Computed values

MoAl₁₂(110) slab [Im3̄, cubic], terminated by a half layer of Al, with 2 Al and 2 Al beneath
functional: r2SCAN
shift of the outer Al atoms toward the vacuum, relative to the slab midplane: -0.43 angstrom

La₅Si₄(100) slab [P4₁2₁2, tetragonal], Si-terminated, with La, La and 2 La beneath
functional: r2SCAN
shift of the outer Si atoms toward the vacuum, relative to the slab midplane: -0.41 angstrom

Ca₅CuO₆(131) slab [C2/m, monoclinic], Ca₅CuO₆-terminated, with Ca₅CuO₆ beneath
functional: r2SCAN
shift of the outer Cu atoms toward the vacuum, relative to the slab midplane: -0.13 angstrom

Mn₃Al₅(114) slab [I4/mmm, tetragonal], Mn₃Al₅-terminated, with Mn₃Al₅ beneath
functional: r2SCAN
shift of the outer Al atoms toward the vacuum, relative to the slab midplane: 0.12 angstrom

gamma-lithium phosphate(100) slab, Li₂O₂-terminated, with PO beneath
functional: r2SCAN
shift of the outer O atoms toward the vacuum, relative to the slab midplane: -0.04 angstrom
shift of the outer Li atoms toward the vacuum, relative to the slab midplane: -0.17 angstrom

WAl₁₂(110) slab [Im3̄, cubic], terminated by a half layer of Al, with 2 Al and 2 Al beneath
functional: r2SCAN
shift of the outer Al atoms toward the vacuum, relative to the slab midplane: -0.42 angstrom

VCr₂C₂(010) slab [Cmcm, orthorhombic], terminated by a half layer of C, with a half layer of C and 2 Cr beneath
functional: r2SCAN
shift of the outer C atoms toward the vacuum, relative to the slab midplane: -0.57 angstrom

Sb₃O₄Cl(110) slab [P2/c, monoclinic], Sb-terminated, with O beneath
functional: r2SCAN
shift of the outer Sb atoms toward the vacuum, relative to the slab midplane: -0.35 angstrom

Fe₃Co₄Si(001) slab [I4/mmm, tetragonal], terminated by a half layer of FeSi, with 2 Co beneath
functional: r2SCAN
shift of the outer Fe atoms toward the vacuum, relative to the slab midplane: -0.10 angstrom
shift of the outer Si atoms toward the vacuum, relative to the slab midplane: -0.21 angstrom

Y6C2PSe3 [C2/m], (001) surface, ending in half a plane of P over Y
functional: r2SCAN
shift of the outer P atoms toward the vacuum, relative to the slab midplane: 0.03 angstrom

BaZn₂Sb₂(001) slab [Pnma, orthorhombic], Ba-terminated, with Sb beneath
functional: r²SCAN+rVV10
shift of the outer Ba atoms toward the vacuum, relative to the slab midplane: -0.47 angstrom

Ba3Ti2O7 [I4/mmm], (001) surface, ending in BaO over TiO2
functional: r2SCAN
shift of the outer Ba atoms toward the vacuum, relative to the slab midplane: -0.01 angstrom
shift of the outer O atoms toward the vacuum, relative to the slab midplane: -0.02 angstrom

BaMg₁₂(110) slab [I4/mmm, tetragonal], terminated by a half layer of BaMg₂, with 2 Mg beneath
functional: r2SCAN
shift of the outer Ba atoms toward the vacuum, relative to the slab midplane: -0.03 angstrom
shift of the outer Mg atoms toward the vacuum, relative to the slab midplane: -0.08 angstrom

HfVF6 [C2/m], (11-1) surface, ending in half a plane of F over F, HfVF2, F, 2 F and F
functional: r²SCAN+U
shift of the outer F atoms toward the vacuum, relative to the slab midplane: -0.02 angstrom

CaCu₂Al₅(011) slab [Immm, orthorhombic], terminated by a half layer of Ca, with Al beneath
functional: r2SCAN
shift of the outer Ca atoms toward the vacuum, relative to the slab midplane: -0.29 angstrom

TlPrMo₂O₈(112) slab [P4/nnc, tetragonal], O-terminated, with O beneath
functional: r2SCAN
shift of the outer O atoms toward the vacuum, relative to the slab midplane: -0.65 angstrom

Ta₄NiP(001) slab [P4/mcc, tetragonal], terminated by a half layer of NiP, with 4 Ta beneath
functional: r2SCAN
shift of the outer Ni atoms toward the vacuum, relative to the slab midplane: -0.02 angstrom
shift of the outer P atoms toward the vacuum, relative to the slab midplane: -0.09 angstrom

Sr₅Nb₅O₁₇(100) slab [Pnnm, orthorhombic], terminated by O (out of 5 O), with 4 O (out of 5 O) and O beneath
functional: r2SCAN
shift of the outer O atoms toward the vacuum, relative to the slab midplane: -0.06 angstrom

Yb₃Pd₂Ga₉(001) slab [Immm, orthorhombic], Yb-terminated, with 2 Ga beneath
functional: r2SCAN
shift of the outer Yb atoms toward the vacuum, relative to the slab midplane: 0.04 angstrom

SrBr₂·H₂O(101) slab [Pnma, orthorhombic], H-terminated, with Br, O and H beneath
functional: r2SCAN
shift of the outer H atoms toward the vacuum, relative to the slab midplane: 0.06 angstrom

sodium metathioborate (NaBS₂) [R3̄c, rhombohedral], (112̄0) facet, terminated by Na (out of Na₂S), with NaS (out of Na₂S) and S beneath
functional: r2SCAN
shift of the outer Na atoms toward the vacuum, relative to the slab midplane: -0.50 angstrom

HfZr₂IrAu₂Al₃(010) slab [Amm2, orthorhombic], Zr-terminated, with Au beneath
functional: r2SCAN
shift of the outer Zr atoms toward the vacuum, relative to the slab midplane: -0.21 angstrom

Sc₅SiTe₄(001) slab [I4/m, tetragonal], Sc₅SiTe₄-terminated, with Sc₅SiTe₄ beneath
functional: r2SCAN
shift of the outer Te atoms toward the vacuum, relative to the slab midplane: 0.24 angstrom
shift of the outer Si atoms toward the vacuum, relative to the slab midplane: -0.08 angstrom

La₂Rh₃Al₉(100) slab [Cmcm, orthorhombic], LaRhAl₂-terminated, with Al beneath
functional: r2SCAN
shift of the outer La atoms toward the vacuum, relative to the slab midplane: 0.29 angstrom
shift of the outer Al atoms toward the vacuum, relative to the slab midplane: -0.06 angstrom
shift of the outer Rh atoms toward the vacuum, relative to the slab midplane: -0.18 angstrom

CuInSnSe₄(100) slab [I4̄, tetragonal], Se-terminated, with a half layer of Se and CuInSn beneath
functional: r²SCAN+rVV10
shift of the outer Se atoms toward the vacuum, relative to the slab midplane: -0.04 angstrom

La₂HfSe₅(011) slab [Pnma, orthorhombic], La-terminated, with Se beneath
functional: r2SCAN
shift of the outer La atoms toward the vacuum, relative to the slab midplane: -0.30 angstrom

CePt(110) slab [Cmcm, orthorhombic], Ce-terminated, with Pt beneath
functional: r2SCAN
shift of the outer Ce atoms toward the vacuum, relative to the slab midplane: -0.13 angstrom

C₁₂H₁₆CuN₄O₄(010) slab [P2₁/c, monoclinic], terminated by a half layer of H, with H, H, H, O, CO, C, C₂H₃, C, N, CuC₂H₂N₂, N, C, C₂H₃, C, CO, O, H, H, H, 2 H and H beneath
functional: r²SCAN+rVV10
shift of the outer H atoms toward the vacuum, relative to the slab midplane: 0.01 angstrom

AuCu3-type YIn₃(111) slab [Pm3̄m, cubic], YIn₃-terminated, with YIn₃ beneath
functional: r2SCAN
shift of the outer Y atoms toward the vacuum, relative to the slab midplane: -0.12 angstrom
shift of the outer In atoms toward the vacuum, relative to the slab midplane: 0.21 angstrom

titanium triselenide (TiSe₃) [P2₁/m, monoclinic], (101̄) facet, Se-terminated, with 2 Se beneath
functional: r²SCAN+rVV10
shift of the outer Se atoms toward the vacuum, relative to the slab midplane: -0.05 angstrom

NbV2S [Cmcm], (100) surface, ending in NbV2S over NbV2S
functional: r2SCAN
shift of the outer Nb atoms toward the vacuum, relative to the slab midplane: -0.25 angstrom
shift of the outer S atoms toward the vacuum, relative to the slab midplane: 0.31 angstrom
shift of the outer V atoms toward the vacuum, relative to the slab midplane: -0.16 angstrom

NiMnF₆(011̄2) slab [R3̄, rhombohedral], F-terminated, with 2 F beneath
functional: r²SCAN+U
shift of the outer F atoms toward the vacuum, relative to the slab midplane: 0.01 angstrom